DFT results

We ran SevenNet-0 (machine-learned potential) on SnGe8Pb3 (space group Pmm2) (at 1.5 GPa) (remark: doubtful: it relaxed to a cell whose proportions differ from the given one's by over 8%; without LO-TO splitting) and found that its highest-frequency Γ mode without LO–TO splitting is 218 cm^-1.
When Cs2CaCd2Te4 (space group C2/m) is calculated with DFT (PBEsol) (remark: doubtful), the average electron effective mass is 0.40 m_e.
We ran DFT (r2SCAN) on CsNbO$_{3}$ (caesium niobate) (space group P4mm, tetragonal) (in the TlNbO$_{3}$ lattice) and found that its computed min. direct gap is 3.091 eV.
When CaZn$_{2}$Si$_{2}$ (space group I4/mmm, tetragonal) is calculated with DFT (PBEsol) (remark: doubtful: it relaxed to a cell whose proportions differ from the given one's by over 8%), the mean atomic volume is 18 Å³ per atom.
When NbRuGe (space group P-6m2) is calculated with rev-vdW-DF2, the bulk elastic modulus is 208 GPa.
We ran DFT (r2SCAN) on La$_{2}$AuZn$_{3}$ (space group Pmm2, orthorhombic) and found that its average DOS within approximately ±0.4 eV of the Fermi level is 0.795 states/eV per atom and its highest zone-center phonon frequency of the computed cell is 179.2 cm^-1.
When CdHfN$_{2}$ (space group R$\bar{3}$m, rhombohedral) ((0001) plane strained biaxially by +0.8%) is calculated with DFT (PBEsol) (remark: without LO-TO splitting), the highest-frequency Γ mode without LO–TO splitting is 588 cm^-1.
We ran DFT (r2SCAN) on Cs2NaAlF6 (space group Fm-3m) and found that its volumetric mass density is 4.491 g/cm^3, its mean nearest-neighbour distance is 2.143 Å, its a is 8.598 Å and its ⟨d⟩ from the Al site to its 6 NNs is 1.837 Å. In the lab, Cs2NaAlF6 (Fm-3m) shows a = 8.628 Å (cubic elpasolite, high-pressure form).